DFT results

Within PBEsol, cobalt germanide (Co2Ge) (P6_3/mmc) (16 GPa) is found to have a density of states N(E) averaged over approximately EF ± 0.2 eV of 0.928 states/eV per atom.
Within PBE+D3(BJ), B1 LaAs (+1.5% axial strain in the [110] direction) (remark: doubtful) is found to have a density of states N(E) averaged over approximately EF ± 0.2 eV of 0.103 states/eV per atom.